Calculated properties

Fe2Co5Ni2Si (P4/mmm), (110) surface, 6.9 Å film / BEEF-vdW / net magnetic moment μ: 1.33 μB per atom